Cu2SiS2Se (space group Imm2), (010) surface, 11.0 Å film; HSE06; ionization energy 5.3 eV
Bi1 La1 O2 Te1(100) slab (space group I4mm, #107), d_slab = 8.1 Å; r²SCAN+D4; ionization energy 4.0 eV
Cs5 Cu1 Sb2(11-20) slab (space group R-3m, #166), d_slab = 15.9 Å; LDA; ionization energy 1.6 eV
ordered Sn0.25Ge0.75(110) slab (space group Imm2, #44), d_slab = 11.9 Å, hydrogen termination; LDA; ionization energy 4.2 eV
CsSnS3, (110) film, about 7 Å thick, with Te for the outermost S; r2SCAN; ionization energy 5.1 eV
GeP, Si substituting for P in a sheet, 1 in 18; r2SCAN (remark: doubtful); ionization energy 5.7 eV
ordered InP0.5As0.5(010) slab (space group Cm, #8), d_slab = 6.3 Å; LDA; ionization energy 5.2 eV
CoAsTe (space group P213), (001) surface, 11.8 Å film; PBEsol; ionization energy 4.7 eV